DFT results

Calculations on a single Ag adatom on Ir(111) under 1.5% of biaxial compression with r2SCAN+rVV10 yield a nearest-neighbor Ir distance at the lowest-energy site of 2.72 Å, a perpendicular height over the clean surface's highest atom, in the most favorable site of 2.23 Å, a Bader charge in the most favourable adsorption site of 0.26 e, a magnitude of the adatom's Hirshfeld magnetic moment (spin only) at the lowest-energy site of 0.00 μB and a hcp-hollow energy minus fcc-hollow energy of 0.034 eV.